DFT results

BiCo2GaO5 (space group #2) by r2SCAN+U+rVV10 → calculated E_g^dir 1.51 eV
Ba2WP3 (space group #2) by r2SCAN → cell volume per atom 29.3 Å^3/atom
Sr4Ca2PbSnO2 (space group #65) by r2SCAN+rVV10 → cell volume per atom 25.5 Å^3/atom
Ti2NbMo (space group #216) by r2SCAN → formation energy per atom -0.04 eV per atom
CsFe3Mo2O11 (space group #150) by r2SCAN+U → stabilisation energy of spiral magnetic order with respect to the lowest-energy collinear order 0.0 meV per magnetic atom, twist rate of the spin spiral 0 ° per nm, departure from collinearity between the closest mutually rotated neighbouring moments in the spiral 0.00 °
CoIr2 (space group P63mc) by r2SCAN → maximum local moment m_max 2.06 μB, μ_0M_s 0.00 T, abs(P(E_F)) 0.00 %, energetic preference for ferromagnetism over the lowest-lying alternative ordering -36 meV per magnetic atom
Fe4C (space group #178) by r2SCAN → maximum local moment m_max 2.68 μB, μ_0M_s 2.15 T, abs(P(E_F)) 55 %, energetic preference for ferromagnetism over the lowest-lying alternative ordering 97 meV per magnetic atom
MgMn3CoNi3 (space group R-3m) by r2SCAN → formation energy per atom -0.22 eV per atom
In2HfGeTe6 (space group #189) by r2SCAN+rVV10 → formation energy per atom -0.24 eV per atom
WNi3P5 (space group #31) by r2SCAN+rVV10 → formation energy per atom -0.45 eV per atom
Ca2MnRuO6 (space group #14), (001) surface plane by r2SCAN → E_surf 1.30 J/m²
ZnCO3·5H2O (space group P-1) by r2SCAN+rVV10 → formation energy per atom -1.18 eV per atom
defect chalcopyrite ZnGa2Se4 (space group #82) by r2SCAN+rVV10 → density 5.21 g/cm3, decomposition energy ΔE_d (compound minus competing phases) -28 meV per atom, cohesive energy of the solid 3.41 eV per atom [expt.: density = 5.21 g/cm³ (defect chalcopyrite, structure uncertain)]
HfMoO4 (space group I41/a) by r2SCAN+U → density 8.96 g/cm3, decomposition energy ΔE_d (compound minus competing phases) 49 meV per atom
BaMnFe3ScO8 (space group #143) by r2SCAN+U → compression modulus 136 GPa
LaTh2Mn3C6 (space group #38), double counting: fixed, bands: r2scan, kelvin: 600 by r2SCAN+DMFT at 600 K with a fixed double counting → magnetic-ion character at the poorer band edge in DMFT, set to 0 if gapless or if a wide band determines the gap 0.00 %